According to VASP (PBEsol with hybrid band edges), germanium containing 10^20.12 gallium atoms per cm³ and grown at 600 °C has a log10 of the hole concentration in cm⁻³ of 20.12, a log₁₀ of the charge carried by compensating defects in e per cm³ of 12.46 and a supersaturation (μ − μ_sat) of -0.154 eV.
According to HSE (33% exact exchange) defect energies in mass action, GaAs grown in a hydrogen ambient (10^−1 bar, 1000 °C, anion share 0.69) with Zn at a doping level of 10^20.7 cm⁻³ and given a post-growth anneal at 550 °C has a log10 of the hole concentration in cm⁻³ of 20.52 and a supersaturation (μ − μ_sat) of 0.142 eV.
At the DFT code (r²SCAN) level, CuGaO2, doped with 10^18.5 cm⁻³ Mg and 10^20.5 cm⁻³ Ag, grown at 950 °C with anion share 1 and copper share 1 shows a log10 of the hole concentration in cm⁻³ of 19.81 and a log₁₀(solubility/cm⁻³) of 21.46.
At the HSE (33% exact exchange) defect energies in mass action level, GaAs:Be (N_Be = 10^18.83 cm⁻³, T_growth = 1000 °C, anion share = 0.25) shows a log10 of the hole concentration in cm⁻³ of 18.83, a log₁₀ of the charge carried by compensating defects in e per cm³ of 13.25, a log₁₀(solubility/cm⁻³) of 19.78 and a supersaturation (μ − μ_sat) of -0.493 eV.
At the VASP (PBEsol) level, WS2 doped to 10^20.7 cm⁻³ with tantalum and grown at 1100 °C in 10^0 bar of hydrogen with the anion chemical potential a fraction 0.75 of the way from the anion-poor to the anion-rich limit (remark: hydrogen from H2 or its compound with the anion, whichever gives it the lower chemical potential) shows a log10 of the hole concentration in cm⁻³ of 20.70 and a supersaturation (μ − μ_sat) of -0.230 eV.
At the HSE06 defect energies in mass action level, the 4H polytype of SiC containing 10^17.9 Al dopant atoms/cm³ after 1400 °C growth in a 10^−2.5 bar hydrogen ambient with anion share 1 followed by annealing at 1400 °C (remark: hydrogen from H2 or its compound with the anion, whichever gives it the lower chemical potential) shows a log10 of the hole concentration in cm⁻³ of 16.98, a log₁₀(solubility/cm⁻³) of 19.06 and a supersaturation (μ − μ_sat) of -0.745 eV.
At the VASP (PBEsol) level, ZnTe:P (N_P = 10^17.62 cm⁻³, T_growth = 1000 °C, anion share = 0) shows a log10 of the hole concentration in cm⁻³ of 18.18, an acceptor depth of 0.0447 eV, a log₁₀(solubility/cm⁻³) of 20.41 and a supersaturation (μ − μ_sat) of -1.22 eV.
At the HSE06 defect energies in mass action level, aluminum-doped 4H-SiC with a doping concentration of 10^18.8 cm⁻³, grown at 1950 °C, an anion share of 1 and a hydrogen pressure of 10^−1 bar (remark: hydrogen from H2 or its compound with the anion, whichever gives it the lower chemical potential) shows a log10 of the hole concentration in cm⁻³ of 17.65, a log₁₀ of the charge carried by compensating defects in e per cm³ of 13.99 and a supersaturation (μ − μ_sat) of -0.990 eV.
At the DFT code (r²SCAN) level, GaSe:Cd (N_Cd = 10^18.1 cm⁻³, T_growth = 900 °C, anion share = 1) shows a log10 of the hole concentration in cm⁻³ of 17.55, a log₁₀ of the charge carried by compensating defects in e per cm³ of 14.4 and a supersaturation (μ − μ_sat) of 0.0264 eV.
According to VASP (PBEsol with hybrid band edges), GaSb, doped with 10^17.3 cm⁻³ Zn, grown at 700 °C with anion share 0.5 and 10^−1 bar of hydrogen, annealed at 700 °C has a log10 of the hole concentration in cm⁻³ of 18.52, an acceptor depth of 0.0107 eV, a log₁₀ of the charge carried by compensating defects in e per cm³ of 15.44 and a supersaturation (μ − μ_sat) of -1.01 eV.
At the VASP (PBEsol with hybrid band edges) level, (Zn, Ag)-codoped CuI (10^20.7 and 10^19.5 cm⁻³, respectively) grown at 300 °C and an anion share of 0.85 shows a log10 of the hole concentration in cm⁻³ of 19.08, an acceptor depth of 0.150 eV and a log₁₀ of the charge carried by compensating defects in e per cm³ of 18.77.
At the VASP (PBEsol with hybrid band edges) level, SnSe, doped with 10^17.5 cm⁻³ Li, grown at 350 °C with anion share 1 shows a log10 of the hole concentration in cm⁻³ of 18.33, a log₁₀ of the charge carried by compensating defects in e per cm³ of 12.03 and a supersaturation (μ − μ_sat) of -0.325 eV.
At the VASP (PBEsol) level, WS2 with 20% MoS2, doped with 10^16.8 cm⁻³ Ta, grown at 800 °C with anion share 1 and 10^−4 bar of hydrogen, annealed at 675 °C (remark: hydrogen from H2 or its compound with the anion, whichever gives it the lower chemical potential) shows a log10 of the hole concentration in cm⁻³ of 16.65, an acceptor depth of 0.107 eV and a supersaturation (μ − μ_sat) of -1.25 eV.
According to HSE (33% exact exchange) defect energies in mass action, SnS:Li (N_Li = 10^18.82 cm⁻³, T_growth = 350 °C, anion share = 1) has a log10 of the hole concentration in cm⁻³ of 18.84, a log₁₀ of the charge carried by compensating defects in e per cm³ of 12.51 and a supersaturation (μ − μ_sat) of -0.176 eV.
At the VASP (PBEsol with hybrid band edges) level, ZnTe:P (N_P = 10^19.33 cm⁻³, T_growth = 800 °C, anion share = 0.65) shows a log10 of the hole concentration in cm⁻³ of 19.33, an acceptor depth of 0.0447 eV, a log₁₀ of the charge carried by compensating defects in e per cm³ of 16.57 and a supersaturation (μ − μ_sat) of 0.353 eV.
According to our DFT code (r²SCAN), GaAs:Zn (N_Zn = 10^17 cm⁻³, T_growth = 875 °C, anion share = 0.5) has a log10 of the hole concentration in cm⁻³ of 16.98, a log₁₀ of the charge carried by compensating defects in e per cm³ of 12.35, a log₁₀(solubility/cm⁻³) of 20.65 and a supersaturation (μ − μ_sat) of -1.50 eV.
At the DFT code (r²SCAN) level, BAs grown in a hydrogen ambient (10^−1 bar, 850 °C, anion share 0.5) with Be at a doping level of 10^19.6 cm⁻³ and given a post-growth anneal at 700 °C shows a log10 of the hole concentration in cm⁻³ of 19.60, an acceptor depth of 0.0464 eV, a log₁₀(solubility/cm⁻³) of 19.41 and a supersaturation (μ − μ_sat) of 0.0882 eV.
At the DFT code (r²SCAN) level, GaSb with 40% AlSb, doped with 10^18.85 cm⁻³ Be, grown at 700 °C with anion share 0.85 and 10^−3 bar of hydrogen, annealed at 350 °C shows a log10 of the hole concentration in cm⁻³ of 18.85, a log₁₀ of the charge carried by compensating defects in e per cm³ of 14.39, a log₁₀(solubility/cm⁻³) of 20.45 and a supersaturation (μ − μ_sat) of -0.682 eV.
At the VASP (PBEsol with hybrid band edges) level, silicon containing 10^19.45 boron atoms per cm³ and grown at 1200 °C shows a log10 of the hole concentration in cm⁻³ of 19.45, a log₁₀ of the charge carried by compensating defects in e per cm³ of 13.13 and a supersaturation (μ − μ_sat) of -0.256 eV.
According to VASP (PBEsol with hybrid band edges), ZnTe–MgTe alloy (5% MgTe) doped with P to 10^19.55 cm⁻³ and grown at 700 °C, anion share 0.45 and a hydrogen partial pressure of 10^0 bar has a log10 of the hole concentration in cm⁻³ of 19.48, a log₁₀ of the charge carried by compensating defects in e per cm³ of 17.84 and a supersaturation (μ − μ_sat) of 0.480 eV.
According to VASP (PBEsol with hybrid band edges), MoS2:Nb (N_Nb = 10^20.7 cm⁻³, T_growth = 1100 °C, anion share = 1) has a log10 of the hole concentration in cm⁻³ of 20.70, an acceptor depth of 0.177 eV and a supersaturation (μ − μ_sat) of 0.201 eV.
According to VASP (PBEsol with hybrid band edges), diamond (C) containing 10^19.4 B atoms/cm³, synthesized in 10^−3 bar of hydrogen at 1700 °C and subsequently heat-treated at 575 °C (remark: hydrogen from H2 or its compound with the anion, whichever gives it the lower chemical potential) has a log10 of the hole concentration in cm⁻³ of 17.17, a log₁₀(solubility/cm⁻³) of 19.76 and a supersaturation (μ − μ_sat) of -0.245 eV.
According to HSE (33% exact exchange) defect energies in mass action, ZnTe, doped with 10^19.42 cm⁻³ As and 10^20.7 cm⁻³ S, grown at 1000 °C with anion share 0.37 has a log10 of the hole concentration in cm⁻³ of 19.42, a log₁₀ of the charge carried by compensating defects in e per cm³ of 16.98 and a supersaturation (μ − μ_sat) of -0.0934 eV.
At the DFT code (r²SCAN) level, silicon–germanium with 5% germanium content, grown at 900 °C and doped with boron to 10^20.41 atoms/cm³ shows a log10 of the hole concentration in cm⁻³ of 20.41 and an acceptor depth of 0.0264 eV.